Task: estimate the r2SCAN result for Cd2SnSiP4 [I-4, #82].
Answer: magnetization M 0.00 Bohr magnetons per atom

Task: estimate the r2SCAN result for the scandium manganese germanide ScMnGe [P-62m, #189].
Answer: magnetization M 0.00 Bohr magnetons per atom